compound & symmetry & case & theory & remark & result \\
\hline
molybdenum disilicide (MoSi2) & I4/mmm & point defect Ga_Si & RPBE & not checked against measurements & formation energy relative to the most stable Ga site in the extreme Mo-rich limit, where a native defect has zero formation energy 0.00 eV; formation energy relative to the most stable Ga site in the extreme Si-rich limit, where a native defect has zero formation energy 0.81 eV; ΔEf relative to the most stable Ga site (midpoint chemical potentials) 0.00 eV \\
nickel monoaluminide (NiAl) & Pm-3m & point defect Ga_Ni & DFT (PBEsol) & not checked against measurements & formation energy relative to the most stable Ga site in the extreme Ni-rich limit, where a native defect has zero formation energy 2.33 eV; formation energy relative to the most stable Ga site in the extreme Al-rich limit, where a native defect has zero formation energy 0.34 eV; ΔEf relative to the most stable Ga site (midpoint chemical potentials) 1.33 eV \\